Calculated properties

gas-phase reaction SnEt4 + H2O → SnEt3(OH) + C2H6 by ωB97M-V//PBE0-D3(BJ) (remark: not checked against measurements; the barrier from the reactants' complex may be much higher) -> activation enthalpy at 298 K (one step, from separated reactants) 137.0 kJ/mol, Gibbs energy of activation at 298 K and 1 bar (one step, from separated reactants) 183 kJ/mol, Gibbs energy of activation at 500 K and 1 bar (one step, from separated reactants) 213 kJ/mol, Gibbs energy of activation at 700 K and 1 bar (one step, from separated reactants) 241 kJ/mol
gas-phase reaction IrCp(C2H4)2 + NH3 → Ir(NH2)(C2H4)2 + CpH by CCSD(T)//PBE0-D3(BJ) (remark: not checked against measurements; the saddle lies below the separated products; the barrier from the reactants' complex may be much higher) -> activation enthalpy at 298 K (one step, from separated reactants) 154.8 kJ/mol
gas-phase protolysis RuCp2 + HCl → RuCpCl + CpH by PBE0-D3(BJ)//ωB97X-D3(BJ) (remark: the same calculation in ωB97M-V missed its lab check on activation energies; the saddle lies below the separated products) -> activation enthalpy at 298 K (from separated reactants, singlet path) 143.4 kJ/mol
gas-phase reaction TeMe2 + H2O → TeMe(OH) + CH4 by ωB97M(2)//PBE0-D3(BJ) (remark: not checked against measurements; the barrier from the reactants' complex may be much higher) -> activation enthalpy at 298 K (one step, from separated reactants) 258.8 kJ/mol
gas-phase reaction InMe2(NiPr2) → InMe2(NHiPr) + propene by r2SCAN-D4//PBE0-D3(BJ) (remark: not checked against measurements) -> activation enthalpy at 298 K (one step) 254.5 kJ/mol
gas-phase reaction Zr(NMe2)3(OEt) → ZrH(NMe2)3 + MeCHO by CCSD(T)//PBE0-D3(BJ) (remark: not checked against measurements; the saddle lies below the separated products) -> activation enthalpy at 298 K (one step) 208.0 kJ/mol
gas-phase reaction SnH3Et → SnH4 + C2H4 by ωB97M(2)//PBE0-D3(BJ) (remark: not checked against measurements) -> activation enthalpy at 298 K (one step) 358.5 kJ/mol
gas-phase ligand-exchange reaction TiF4 + SiH2Cl2 → TiClF3 + SiH2ClF by CCSD(T)//ωB97X-D3(BJ) (remark: not checked against measurements; its basis overbinds saddles with such heavy atoms, so the barrier is probably too low) -> activation enthalpy at 298 K (from separated reactants, singlet path) 58.3 kJ/mol
gas-phase reaction Ti(iPr)4 → TiH(iPr)3 + propene by r2SCAN-D4//PBE0-D3(BJ) (remark: not checked against measurements; the saddle lies below the separated products) -> activation enthalpy at 298 K (one step) 119.3 kJ/mol
gas-phase reaction MoOF4 + Si(OH)(CH3)(OSiH3)2 → MoO(OSi(CH3)(OSiH3)2)F3 + HF, second reactant: a molecular model of a silanol beside a methyl; surface modeled: a low-k organosilicate by ωB97M-V//ωB97X-D3(BJ) (ωB97X-V for some structures) (remark: not checked against measurements) -> activation enthalpy at 298 K (from separated reactants, singlet path) -0.4 kJ/mol
gas-phase reaction HfI4 + Si(NH2)4 → Hf(NH2)I3 + SiI(NH2)3, second reactant: a molecular model of an amino group; surface modeled: silicon nitride by PBE0-D3(BJ)//ωB97X-D3(BJ) (remark: not checked against measurements; the saddle lies below the separated products; another of the model's groups binds in the highest saddle, which may lie too low) -> activation enthalpy at 298 K (from separated reactants, singlet path) -58.0 kJ/mol
gas-phase oxidative addition Ir(acac)(CO) + N2H4 → Ir(acac)(NH2)2(CO), acac: acetylacetonate by ωB97M-V//ωB97X-D3(BJ) (remark: this method missed its lab check on activation energies; spin-contaminated) -> activation enthalpy at 298 K (from separated reactants, singlet path) 11.8 kJ/mol
gas-phase ligand-exchange reaction GeCl4 + Zn(C2H5)2 → GeCl3CH2CH3 + Zn(C2H5)Cl by r2SCAN-D4//ωB97X-D3(BJ) (remark: not checked against measurements) -> activation enthalpy at 298 K (from separated reactants, singlet path) 53.1 kJ/mol
gas-phase reaction Ir(iPr-amd)(CO)2 + H2 → IrH(CO)2 + HiPr-amd, iPr-amd: N,N'-diisopropylacetamidinato by PBE0-D3(BJ) (remark: not checked against measurements; the saddle lies below the separated products; oxidative addition wasn't searched) -> activation enthalpy at 298 K (one step, from separated reactants) 87.2 kJ/mol, activation entropy at 298 K and 1 bar (one step, from separated reactants) -137 J/(mol K)
gas-phase reaction WHF5 → WF4 + HF by ωB97M(2)//PBE0-D3(BJ) (remark: not checked against measurements) -> activation enthalpy at 298 K (one step) 139.9 kJ/mol
gas-phase reaction HfCpCl3 + HOSiH2OSiH2OH → Hf(OSiH2OSiH2OH)Cl3 + CpH, second reactant: a molecular model of a pair of neighbouring silanols; surface modeled: silica by PW6B95-D3(BJ)//ωB97X-D3(BJ) (remark: not checked against measurements; a proton relay through the neighboring OH wasn't searched, and can be far lower; another of the model's groups binds in the highest saddle, which may lie too low) -> activation enthalpy at 298 K (from separated reactants, singlet path) 14.0 kJ/mol
the gas-phase reaction SbBr3 + HF → SbFBr2 + HBr by ωB97M-V//PBE0-D3(BJ) (remark: not checked against measurements; the barrier from the reactants' complex may be much higher) -> activation enthalpy at 298 K (one step, from separated reactants) 59.0 kJ/mol, Gibbs energy of activation at 298 K and 1 bar (one step, from separated reactants) 99 kJ/mol, Gibbs energy of activation at 500 K and 1 bar (one step, from separated reactants) 127 kJ/mol, Gibbs energy of activation at 700 K and 1 bar (one step, from separated reactants) 155 kJ/mol
gas-phase reaction SrCp2 + HF → SrCpF + CpH by CCSD(T)//PBE0-D3(BJ) (remark: not checked against measurements; the saddle lies below the separated products; the reactants first form a complex; the barrier from the reactants' complex may be much higher) -> activation enthalpy at 298 K (one step, from separated reactants) -31.4 kJ/mol
the gas-phase oxygen transfer Rh(acac)(CO) + N2O → RhO(acac)(CO) + N2, acac: acetylacetonate by r2SCAN-D4//ωB97X-D3(BJ) (remark: the same calculation in ωB97M-V missed its lab check on activation energies; spin-contaminated) -> activation enthalpy at 298 K (from separated reactants, singlet path) 13.2 kJ/mol
gas-phase reaction Ir(MeCp)(cod) → IrH(cod) + cyclo[C(CH2)CHCHCHCH], cod: 1,5-cyclooctadiene by PBE0-D3(BJ) (remark: the same calculation in ωB97M-V missed its lab check on main-group barriers; the saddle lies below the separated products) -> activation enthalpy at 298 K (one step) 308.5 kJ/mol, activation entropy at 298 K and 1 bar (one step) -8 J/(mol K)
RhCl(CO)2 + (CH3)2NNH2 → Rh(CH3N(CH3)NH)(CO)2 + HCl (protonolysis, gas phase) by ωB97M-V//ωB97X-D3(BJ) (remark: this method missed its lab check on activation energies; the saddle lies below the separated products) -> activation enthalpy at 298 K (from separated reactants, singlet path) -48.6 kJ/mol
the gas-phase protolysis TaCl5 + HI → TaCl4I + HCl by CCSD(T)//ωB97X-D3(BJ) (remark: the same calculation in ωB97M-V missed its lab check on activation energies; its basis overbinds saddles with such heavy atoms, so the barrier is probably too low) -> activation enthalpy at 298 K (from separated reactants, singlet path) 21.0 kJ/mol
gas-phase ligand-exchange reaction SiBr4 + Si2H6 → SiHBr3 + SiH3SiH2Br by CCSD(T)//ωB97X-D3(BJ) (remark: not checked against measurements; its basis overbinds saddles with such heavy atoms, so the barrier is probably too low) -> activation enthalpy at 298 K (from separated reactants, singlet path) 177.6 kJ/mol
the gas-phase abstraction WF6 + H → WF5 + HF by ωB97M-V//ωB97X-D3(BJ) (remark: this method missed its lab check on activation energies; strong spin-orbit coupling is left out) -> activation enthalpy at 298 K (from separated reactants, doublet path) 67.7 kJ/mol
gas-phase abstraction MoH2Cp2 + NH2 → MoHCp2 + NH3 by ωB97M-V//ωB97X-D3(BJ) (remark: this method missed its lab check on activation energies) -> activation enthalpy at 298 K (from separated reactants, doublet path) -7.9 kJ/mol
gas-phase formation of VO(SiH3)Cl2 and SiH3Cl from VOCl3 and Si2H6 by silylation by ωB97M-V//ωB97X-D3(BJ) (remark: not checked against measurements) -> activation enthalpy at 298 K (from separated reactants, singlet path) 131.9 kJ/mol
the gas-phase reaction SiH3(OtBu) → SiH3(OH) + Me2C=CH2 by ωB97M-V//PBE0-D3(BJ) (remark: not checked against measurements) -> activation enthalpy at 298 K (one step) 231.4 kJ/mol, Gibbs energy of activation at 298 K and 1 bar (one step) 227 kJ/mol, Gibbs energy of activation at 500 K and 1 bar (one step) 226 kJ/mol, Gibbs energy of activation at 700 K and 1 bar (one step) 225 kJ/mol
gas-phase reaction HfI4 + cyclo[NHSiH2NHSiH2] → Hf(NHSiH2NHSiH2I)I3, second reactant: a molecular model of a silazane ring of two Si; surface modeled: silicon nitride by ωB97M-V//ωB97X-D3(BJ) (remark: not checked against measurements; a structure keeps a stray imaginary mode) -> activation enthalpy at 298 K (from separated reactants, singlet path) -16.3 kJ/mol
the gas-phase reaction Ga(iBu)3 → GaH(iBu)2 + Me2C=CH2 by CCSD(T)//PBE0-D3(BJ) (remark: the same calculation in ωB97M-V missed its lab check) -> activation enthalpy at 298 K (one step) 127.4 kJ/mol
gas-phase CH3OH activation by PtCl2(CO)2 through oxidative addition to yield PtH(CH3O)Cl2(CO)2 by ωB97M-V//ωB97X-D3(BJ) (remark: this method missed its lab check on activation energies) -> activation enthalpy at 298 K (from separated reactants, singlet path) 263.3 kJ/mol
gas-phase ligand-exchange reaction SiF4 + Al(CH3)3 → SiF3CH3 + Al(CH3)2F by PW6B95-D3(BJ)//ωB97X-D3(BJ) (remark: not checked against measurements) -> activation enthalpy at 298 K (from separated reactants, singlet path) 20.1 kJ/mol
gas-phase ligand-exchange reaction AlH(CH3)2 + SiCl4 → AlH(CH3)Cl + SiCl3CH3 by PBE0-D3(BJ)//ωB97X-D3(BJ) (remark: not checked against measurements) -> activation enthalpy at 298 K (from separated reactants, singlet path) 67.2 kJ/mol